compound; space group; functional; bulk modulus [GPa]
Sc2InS; P6_3/mmc; DFT-r2SCAN; 81
BiPtSbO6; P-31c; r2SCAN+rVV10; 158
Bi4As3Se; Pm; DFT-PBEsol; 52
In2Te2Se; Cc; DFT-r2SCAN; 20